HSE06 hybrid DFT predicts that WAl5 (No. 155) (-2% biaxial strain in the (10-10) plane) has a cell volume per atom of 15 Å^3/atom.
DFT (PBEsol) predicts that CsHI2 (No. 140) has an elastic Debye temperature θD of 101.1 K.
r2SCAN meta-GGA predicts that Sr2WTiO6 (No. 12) has a formation energy of -3.1 eV/atom.
HSE06 hybrid DFT gives MgSc2O4 (No. 64) a crystal density of 3.676 g cm⁻³, an average nearest-neighbour interatomic distance of 1.980 Å, a unit cell dimension a of 5.500 Å, a unit-cell parameter b of 11.06 Å, a length of lattice vector c of 5.292 Å and a mean distance d_avg of the 4 nearest atoms from the Sc site of 2.028 Å.
HSE06 hybrid DFT predicts that SrCaW2O8 (I-4) has a computed Eg (direct) of 5.893 eV and a harmonic mean of the directional hole effective masses of 2.319 m0.
HSE06 hybrid DFT predicts that TaTiPtAl3 (P-3m1) (P-3m1 order with 62% unlike pairs) (remark: doubtful: it includes the strain energy of another functional's geometry) has a configurational energy (P63mc ordering taken as zero) of -12.80 meV/atom.
RPA@r²SCAN gives Ir2SnB2 (I4/mmm) a formation energy of -0.1 eV/atom.
r2SCAN meta-GGA gives PbSnGePAs (No. 1) (on the lattice of CdSnGePAs) an average nearest-neighbour interatomic distance of 2.509 Å and a mean distance d_avg of the 4 nearest atoms from the Pb site of 2.875 Å.
PET-OMat-S (machine-learned potential) predicts that Ag3NbSe2Te2 (No. 42) has a cell volume per atom of 27 Å^3/atom.
PET-OMat-S (machine-learned potential) gives Co2Ni3 (No. 71) a lowest optical-branch frequency at the BZ center (negative for an imaginary mode) of 125.8 cm⁻¹.
SevenNet-l3i5 (machine-learned potential) predicts that HfZr2PdNi3P4 (No. 6) (remark: without LO-TO splitting) has an ω_max(Γ) of 382 cm⁻¹.
DFT-LDA gives Pd7Co (No. 139) (remark: not the ground state) a magnetic moment per atom of 0.0 μ_B/atom.